Relaxed structures from a DFT study of the reaction O-H* + SiH(NMe2)3 → O-SiH(NMe2)2* + HNMe2 (first ligand exchange) on hydroxylated monoclinic HfO2(-111), with 2.3 terminal OH and 2.3 bridging OH per nm²

They can include metastable forms, forms that only their symmetry keeps from distorting, and reference structures, such as a clean host or a free molecule. Many lattices were held, and may come from another functional. Learned potentials proposed many of the starting structures, and made any amorphous part.

A slab (4 C, 24 H, 36 Hf, 2 N, 78 O and 1 Si atoms), relaxed in r2SCAN+rVV10 with the first 45 atoms held:
145
Lattice="11.8704 0 0 -4.9449 11.0328 0 0 0 30" pbc="T T F"
H 5.751 0.775 6.004
H 0.148 4.439 6
H 6.411 8.122 6.001
O 6.536 0.742 6.556
O 0.933 4.409 6.553
O 7.196 8.091 6.554
H 7.313 2.317 6.789
H 1.708 5.995 6.787
H -3.897 9.674 6.787
O 7.827 3.063 7.194
O 2.221 6.74 7.193
O -3.384 10.418 7.194
O 10.59 0.437 7.717
O 4.985 4.115 7.717
O -0.62 7.793 7.717
O 4.18 0.523 7.891
O -1.425 4.201 7.891
O 4.84 7.878 7.891
O 1.743 1.992 8.309
Hf 9.5 2.307 8.263
O 8.008 5.67 8.308
Hf 3.895 5.984 8.263
O 2.403 9.348 8.307
Hf -1.71 9.662 8.263
Hf 6.26 0.164 8.485
O 8.253 0.694 8.528
Hf 3.756 2.563 8.468
Hf 0.655 3.841 8.484
O 2.648 4.372 8.528
Hf -1.849 6.241 8.467
Hf 6.92 7.519 8.484
O -2.957 8.05 8.527
Hf 4.416 9.918 8.467
Hf 0.508 0.409 8.787
Hf 6.774 4.087 8.787
Hf 1.168 7.764 8.787
O 5.817 2.116 9.188
O 0.213 5.793 9.187
O 6.478 9.47 9.187
O -0.556 2.245 9.378
O 5.71 5.923 9.378
O 0.104 9.6 9.378
O 8.502 3.201 9.728
O 2.897 6.879 9.728
O -2.708 10.556 9.728
O 3.697 2.757 10.433
O -1.904 6.431 10.431
O 4.357 10.125 10.435
O 6.605 0.147 10.794
O 1.007 3.823 10.779
O 7.276 7.52 10.787
O 0.209 0.295 10.936
O 6.467 3.972 10.937
O 0.865 7.657 10.946
Hf 5.498 1.98 11.29
Hf -0.103 5.649 11.288
Hf 6.135 9.338 11.282
Hf -0.277 2.276 11.538
Hf 6.002 5.957 11.541
O 4.226 0.412 11.617
O -1.38 4.086 11.616
O 4.882 7.772 11.594
Hf 0.381 9.632 11.596
O 9.618 1.682 11.674
O 4.023 5.362 11.676
O -1.601 9.034 11.694
Hf -2.679 10.865 11.738
Hf 8.505 3.506 11.77
Hf 2.908 7.178 11.76
Hf 8.352 0.123 11.985
Hf 2.759 3.8 11.972
Hf -2.842 7.432 11.975
O 1.768 1.797 12.346
O 8.022 5.479 12.348
O 2.418 9.161 12.36
O 7.226 1.948 12.512
O 1.637 5.626 12.495
O -3.978 9.318 12.513
O 4.55 3.004 12.836
O -1.051 6.655 12.829
O 5.206 10.358 12.844
O -0.289 2.51 13.571
O 5.976 6.245 13.561
O 0.332 9.86 13.639
O 8.796 3.499 13.92
O 3.196 7.206 13.922
O -2.388 10.903 13.937
O 2.42 3.668 14.059
O -3.158 7.335 14.066
O 3.085 11.02 14.081
Hf 1.468 1.709 14.493
Hf 2.116 9.03 14.501
Hf 7.673 5.417 14.594
Hf -3.662 9.319 14.616
O -0.001 5.036 14.713
O 5.582 1.4 14.787
Hf 7.584 1.933 14.8
Hf 4.492 3.236 14.796
Hf 2.001 5.612 14.783
Hf -1.088 6.8 14.807
O 6.266 8.796 14.772
Hf 5.124 10.575 14.811
O 0.247 0.1 15.007
Hf -1.283 3.449 15.027
O 6.499 3.762 15.001
O 0.894 7.43 15
Hf 5.062 7.128 15.092
Hf -0.617 10.891 15.187
O 9.655 1.563 15.431
O 4.045 5.242 15.403
O -1.635 8.9 15.407
O 3.253 1.73 15.562
O -2.336 5.301 15.566
O 3.93 9.027 15.579
O 6.696 6.436 16.04
O 0.417 2.711 16.092
O 1.145 10.066 16.08
H 0.927 3.48 16.474
H 1.664 10.809 16.496
O 7.315 1.334 16.744
O 1.693 5.004 16.712
O -3.632 8.604 16.692
H 7.676 7.778 16.751
H -0.95 7.466 17.015
H 1.532 0.145 17.159
H 2.492 4.956 17.247
Si -1.975 8.595 17.195
H 8.13 1.302 17.254
N -1.445 10.361 17.419
C 2.364 0.175 17.866
H 2.693 1.213 17.947
H 0.392 9.745 18.295
H 4.974 0.436 18.467
C -0.407 10.464 18.474
N -2.267 8.014 18.816
H -2.949 10.873 18.842
H -0.463 6.939 18.913
H 7.701 8.877 19.069
H -0.849 10.275 19.459
C -1.275 7.271 19.564
C -3.401 8.363 19.648
H -1.725 6.38 20.025
H 8.018 7.457 20.079
H -0.833 7.871 20.377
H -3.114 9.012 20.493
